Simulation summary

SnCdSeTe in R3m, neutral Se vacancy, 28-atom cell, from the pure elements / PBEsol / formation energy: 2.04 eV
Hf1 Nb1 Se4 in P2/m, monoclinic, nanosheet, 1 layer / PBE / density of states within about 0.2 eV of the Fermi level: 0.432 states/eV per atom
ordered In0.5Ga0.5Sb in P3m1, trigonal / PET-OMAD-S (machine-learned potential) / shear modulus (Hill average): 21.20 GPa / Young's modulus (Hill average): 54.78 GPa / elastic constant C11: 71.68 GPa / elastic constant C12: 32.04 GPa / elastic constant C13: 24.40 GPa / elastic constant C33: 90.07 GPa
Pt1 S4 Sn1 in P2/m, monoclinic, nanosheet, 2 layers / SevenNet-0+D3(BJ) (machine-learned potential) / cleavage energy: 0.47 J/m²